DFT results

Within r2SCAN+rVV10, KZnNpSe3 (space group Cmcm) is found to have a magnetisation μ_0M of 0.28 T. CaLaCo4 (space group R3m) was studied in DFT-r2SCAN, where its magnetisation μ_0M equals 0.58 T and its DOS spin polarization at E_F equals -37 %. Within r2SCAN+rVV10, K2Eu2BiSb (space group P4mm) is found to have a magnetisation μ_0M of 0.65 T. Within DFT-r2SCAN, SrCa2Ga (space group Pnma) is found to have a magnetisation μ_0M of 0.078 T and a DOS spin polarization at E_F of 89 %.